DFT (r2SCAN) predicts that CoPtSn4 (space group P4/mmm, No. 123) has an E_f of -0.20 eV per atom.
DFT (r2SCAN) gives YTiTaO6 (space group Pna21, No. 33) a V/N of 11.7 Å³/atom.
DFT (r2SCAN) gives CuPo (space group P-3m1) an E_f of 0.05 eV per atom.
Boltzmann equation in r²SCAN+rVV10 predicts that W2Si3As3S4 (space group P-6, No. 174) (temperature: 300) has a BTE-calculated mean phonon thermal conductivity κ_ph at 300 K using the r²SCAN functional of 62.37 W/(m·K), a r2SCAN BTE phonon thermal conductivity κ_ph in the direction of poorest heat conduction at 300 K of 1.45 W/(m·K), a κ_ph anisotropy ratio (max/min, 300 K, r2SCAN-BTE) of 63.93, a mean fractional phonon linewidth at T = 300 K from r²SCAN Boltzmann transport calculations of 0.19 % and a wave-like tunneling fraction of the lattice thermal conductivity at 300 K from the Boltzmann transport equation with r2SCAN of 0.69 %.
hybrid DFT (HSE06) gives Ca3SiO4Br2 (space group P-1, No. 2) a computed bandgap energy of 5.85 eV.
r²SCAN+U gives the (11-20) surface of NiCr2O7 (space group P63/m, No. 176) a surface energy of 0.37 J m⁻².
DFT (r2SCAN) gives the (0001) surface of SrCdSn2O6 (space group R3, No. 146) a surface energy of 0.74 J m⁻².
vdW-DF-cx predicts that 1T-NbS2 (space group P-3m1, No. 164) has an E_f of -1.11 eV per atom. When NbS2 (phase not stated) is measured, the formation enthalpy is -356 kJ/mol (298.15 K).
an independent-particle absorption spectrum (r²SCAN, shifted to HSE06's gap) gives KYZr2Te6 (space group P-31m, No. 162) (remark: by direct transitions alone, 0.59 eV above the indirect gap) an optical absorption edge taken at α = 1 μm⁻¹ of 1.40 eV.
r²SCAN, from the Fermi surface predicts that AlB2 (space group R-3m, No. 166) has a direction-averaged plasma frequency of 7.78 eV.
Boltzmann transport with scattering in proportion to the density of states (r²SCAN's bands fitted to HSE06's, with spin-orbit coupling) predicts that LaScPd2BiSb (space group P-4m2, No. 115) (temperature: 300, bands: hse06, doping: 20) has a Seebeck coefficient at 300 K and an electron concentration of 10²⁰ cm⁻³ with a scattering rate proportional to the density of states of -157 uV/K and a thermopower at p = 10²⁰ cm⁻³ and T = 300 K with a scattering rate proportional to the density of states of 32 uV/K.
DFT (r2SCAN) predicts that MgB12 (space group Fm-3m, No. 225) has a K_0 of 209 GPa.